Calculated properties

When acetylacetone (enol) adsorbed on GaAs(100)-(2×2), ending in As dimers with one H each (coverage 0.78 per nm², intact) is calculated with ωB97M-V//r2SCAN+rVV10 (remark: not checked against measurements), the ΔE_ads (negative means binding) is -0.75 eV. When adsorbed SiH2Cl2 on Si-terminated TaSi2(10-12) carrying 6.5 pre-adsorbed I per nm² (supercell area of 1.53 nm²) is calculated with RPBE//rev-vdW-DF2 (remark: the same calculation in rev-vdW-DF2 missed its lab check on clean surfaces; the surface itself rearranges; an adsorbed state may be short-lived; it may split as it lands; the search may have missed a lower arrangement of the layer), the binding energy to the surface (negative if bound) is 0.11 eV. When iPrOH adsorbed on a free monolayer of WS2 (non-dissociative adsorption, θ = 0.72 nm⁻²) is calculated with rev-vdW-DF2//r2SCAN+rVV10 (remark: not checked against measurements), the ΔE_ads (negative means binding) is -0.31 eV. We ran optB88-vdW//rev-vdW-DF2 on SiHCl3 adsorbed on Si-terminated PtSi(011) (axes b < a < c) precovered with 3.8 PF3 per nm² (supercell area of 1.58 nm²) (remark: the same calculation in rev-vdW-DF2 missed its lab check on clean surfaces; the layer has a lower arrangement that the search missed) and found that its binding energy to the surface (negative if bound) is -0.67 eV and its change in adsorption energy relative to the clean surface (positive = weaker binding) is -0.18 eV. When atomic I adsorbed on Al/Rh-terminated RhAl(110) precovered with 4.9 I per nm² (1.01 nm² cell) is calculated with optB88-vdW//rev-vdW-DF2 (remark: the same calculation in rev-vdW-DF2 missed its lab check on clean surfaces), the binding energy to the surface (negative if bound) is -2.22 eV and the change in adsorption energy relative to the clean surface (positive = weaker binding) is 0.84 eV. When HCl on Si-terminated tetragonal WSi2(112) with 7.2 preadsorbed N atoms per nm² (supercell area of 1.24 nm²) is calculated with optB88-vdW//rev-vdW-DF2 (remark: the same calculation in rev-vdW-DF2 missed its lab check on clean surfaces; the surface itself rearranges; an adsorbed state may be short-lived), the binding energy to the surface (negative if bound) is -0.34 eV and the change in adsorption energy relative to the clean surface (positive = weaker binding) is -0.04 eV. We ran rev-vdW-DF2 on atomic I adsorbed on Ni-terminated δ-Ni2Si(100) (axes b < a < c) precovered with 2.9 CH2CHCH2 per nm² (supercell area of 1.05 nm²) (remark: this method missed its lab check on clean surfaces; the layer rearranges into a higher form than its reference, and a lower one may exist) and found that its binding energy to the surface (negative if bound) is -2.60 eV and its change in adsorption energy relative to the clean surface (positive = weaker binding) is 0.52 eV. When MoH2(EtCp)2 adsorbed on Mo(110) precovered with 9.1 O per nm² (supercell area of 1.75 nm²) is calculated with RPBE//rev-vdW-DF2 (remark: the same calculation in rev-vdW-DF2 missed its lab check on clean surfaces; an adsorbate's ring lies on the surface, and has nearly left its metal), the binding energy to the surface (negative if bound) is -0.55 eV. We ran optB88-vdW//rev-vdW-DF2 on IrCl(CO)3 adsorbed on Si-terminated IrSi(011) (axes b < a < c) precovered with 7.6 Cl per nm² (supercell area of 1.57 nm²) (remark: the same calculation in rev-vdW-DF2 missed its lab check on clean surfaces; a bond is so stretched that an adsorbate may be little more than its pieces; the layer rearranges into a higher form than its reference, and a lower one may exist; an adsorbed state may be short-lived; it may split as it lands) and found that its binding energy to the surface (negative if bound) is -0.61 eV and its change in adsorption energy relative to the clean surface (positive = weaker binding) is 2.27 eV. When Ti(NMe2)4 adsorbed on bare Si0.5Ge0.5(100), with buckled dimers (p(2×2)) (non-dissociative adsorption, θ = 0.82 nm⁻²) is calculated with r2SCAN+rVV10 in VASP (remark: this method missed its lab check; partly dissociated, with a bond stretched by over 18%; one random arrangement of the alloy), the ΔE_ads (negative means binding) is -3.42 eV. We ran HSE06-D3//r2SCAN+rVV10 on ZrCp(NMe2)3 adsorbed on hydroxylated wurtzite ZnO(0001), with 5.6 bridging OH per nm² (non-dissociative adsorption, θ = 0.92 nm⁻²) (remark: not checked against measurements; partly dissociated, with a bond stretched by over 18%; the slab has an unscreened polarization field; a bond of the surface opens) and found that its ΔE_ads (negative means binding) is -2.41 eV. When SiH2(NEt2)2 adsorbed on bare β-Si3N4(0001) (non-dissociative adsorption, θ = 0.67 nm⁻²) is calculated with rev-vdW-DF2//r2SCAN+rVV10 (remark: not checked against measurements; partly dissociated, with a bond stretched by over 18%; the surface is metastable, as it has a lower form; at best metastable, as a reacted form is lower in r2SCAN+rVV10), the ΔE_ads (negative means binding) is -4.23 eV. When adsorption structure of WF6 on bare, non-hydroxylated m-ZrO2(001) (non-dissociative adsorption, θ = 0.93 nm⁻²) is calculated with HSE06-D3//r2SCAN+rVV10 (remark: not checked against measurements; the surface is metastable, as it has a lower form; at best metastable, as a reacted form is lower in r2SCAN+rVV10; a bond of the surface opens), the ΔE_ads (negative means binding) is -3.45 eV. We ran HSE06-D3//r2SCAN+rVV10 on AlEt3 adsorbed on bare GaN(10-10) (coverage 1.01 per nm², intact) (remark: not checked against measurements; counts from the monomer, though the vapour can be largely dimers; at best metastable, as a reacted form is lower in r2SCAN+rVV10) and found that its ΔE_ads (negative means binding) is -3.07 eV. When SiMe3Cl adsorbed on bare tetragonal SrTiO3(001), TiO2-ended (non-dissociative adsorption, θ = 0.83 nm⁻²) is calculated with ωB97M-V//r2SCAN+rVV10 (remark: not checked against measurements; the real surface's reconstruction is left out; at best metastable, as a reacted form is lower in r2SCAN+rVV10), the ΔE_ads (negative means binding) is -0.86 eV. When CpCo(CO)₂ adsorbed on clean Pt(111) (non-dissociative adsorption, θ = 0.94 nm⁻²) is calculated with rev-vdW-DF2 (remark: the same calculation in r2SCAN+rVV10 missed its lab check), the ΔE_ads (negative means binding) is -2.72 eV. We ran RPBE//rev-vdW-DF2 on Al(C2H5)2(EtCp) adsorbed on Al-terminated Ni2Al3(10-11) (remark: the same calculation in rev-vdW-DF2 missed its lab check; an adsorbate's ring lies on the surface, and has nearly left its metal) and found that its binding energy to the surface (negative if bound) is -0.51 eV and its reaction energy of formation from solid aluminum, gaseous CH4 and gaseous H2 is 10.74 eV. When atomic Cl adsorbed on Ru/Si-terminated CsCl-type RuSi(110) precovered with 12.3 F per nm² (0.97 nm² cell) is calculated with r2SCAN+rVV10//rev-vdW-DF2 (remark: the same calculation in rev-vdW-DF2 missed its lab check on clean surfaces; the surface itself rearranges; the layer rearranges into a lower form than its reference; the layer has a lower arrangement that the search missed; may include a further rebuilding of the surface), the binding energy to the surface (negative if bound) is -2.91 eV. We ran optB88-vdW//rev-vdW-DF2 on CO adsorbed on Si-terminated NiSi2(111) precovered with 10.4 Si per nm² (1.15 nm² cell) (remark: the same calculation in rev-vdW-DF2 missed its lab check on clean surfaces) and found that its binding energy to the surface (negative if bound) is -0.25 eV. When Ti(N(CH3)2)2Cl2 adsorbed on Si/Ti-terminated Ti5Si3(0001) is calculated with rev-vdW-DF2 (remark: this method missed its lab check), the binding energy to the surface (negative if bound) is -3.40 eV and the formation energy relative to Ti(s), CH4(g), NH3(g), HCl(g) and H2(g) is -3.36 eV. When AlI3 adsorbed on Al-terminated θ-CuAl2(001) precovered with 2.2 Me-amd per nm² (1.83 nm² cell, Me-amd: N,N'-dimethylacetamidinate) is calculated with rev-vdW-DF2 (remark: this method missed its lab check on clean surfaces; the layer rearranges into a higher form than its reference, and a lower one may exist; the layer has a lower arrangement that the search missed), the binding energy to the surface (negative if bound) is -2.52 eV. When atomic I adsorbed on Ni/Si-terminated NiSi(111) precovered with 1.9 Me-amd per nm² (1.54 nm² cell, Me-amd: N,N'-dimethylacetamidinate) is calculated with optB88-vdW//rev-vdW-DF2 (remark: the same calculation in rev-vdW-DF2 missed its lab check on clean surfaces; the layer rearranges into a higher form than its reference, and a lower one may exist; the search may have missed a lower arrangement of the layer), the binding energy to the surface (negative if bound) is -2.84 eV. We ran RPBE//rev-vdW-DF2 on Si2Cl6 adsorbed on Co/Si-terminated CoSi(100) precovered with 13.7 Si per nm² (1.17 nm² cell) (remark: the same calculation in rev-vdW-DF2 missed its lab check on clean surfaces) and found that its binding energy to the surface (negative if bound) is 0.42 eV. We ran HSE06-D3//r2SCAN+rVV10 on NF3 on an a-HfO2 slab with a surface density of 6.7 F per nm² (non-dissociative adsorption, θ = 0.84 nm⁻²) (remark: not checked against measurements; one small patch, and a learned potential made the glass; the surface is metastable, as it has a lower form; at best metastable, as a reacted form is lower in r2SCAN+rVV10) and found that its ΔE_ads (negative means binding) is -0.40 eV.